Simulation summary

At the HSE06@PBE level, AlIn<sub>3</sub>P<sub>4</sub> (11-20) [P3m1] (8.1 Å film) shows a conduction band minimum below the vacuum level of 3.45 eV. According to r²SCAN+D3(BJ), the (100) surface of In2GaP3 [I-4m2] (8.1 Å film) has a conduction band minimum below the vacuum level of 3.99 eV.